r2SCAN+rVV10 predicts that an I-for-Se substitution in orthorhombic GeSe (remark: this charge state isn't settled) has a nearest-neighbor I-Ge distance (charge state -1) of 2.76 Å and an off-centre displacement of the I atom at charge -1 of 0.09 Å.